Simulation summary

With r²SCAN, we obtain for La2PdPtSn4 (space group Amm2) a calculated band gap with spin-orbit coupling of 0.00 eV.
Calculations on ordered Cs0.8Rb0.2Br (space group I4/mmm) with r2SCAN+rVV10 yield a distance to the next valence band of 0.00 eV.
Calculations on Zr2SiAs3 (space group P-4m2) with r²SCAN yield a resistivity times mean free path along worst axis of 90.0 ×10⁻¹⁶ Ω m².
Calculations on FeSbTe (space group P2_1/c) with r²SCAN yield a calculated least direct gap with spin-orbit coupling of 0.69 eV.